DFT results

Q: What does mTASK give for CsO2Cl [Cmcm] (under biaxial strain of -3% in the (100) plane)?
A: The electron effective mass is 1.05 electron masses.

Q: What does r2SCAN-L give for CsK2InBr4 [I4/mmm] (at 2 GPa)?
A: The electron effective mass is 0.47 electron masses.